First-principles data

According to HSE, a W atom occupying a Hf lattice site complexed with a F atom occupying an O lattice site in ordered Hf0.5Zr0.5O2 (Pc, monoclinic) (polar orthorhombic phase, Hf and Zr in alternate (001) planes, charge +1, spin 1, on the O site with 2 Hf and 1 Zr at a mean 2.11 Å, about C1 symmetry, nucleus: O with 1 W at 2.06 Å, 1 Hf at 2.15 Å and 2 Zr at 2.18 to 2.29 Å, 2.06 Å from the atom with the most spin) has a principal ¹⁷O hyperfine value (smallest in size) of 1.13 MHz, a principal ¹⁷O hyperfine value (middle in size) of -4.54 MHz, a principal ¹⁷O hyperfine value (largest in size) of 5.70 MHz and a core-polarization part of the isotropic ¹⁷O hyperfine coupling of 1.50 MHz.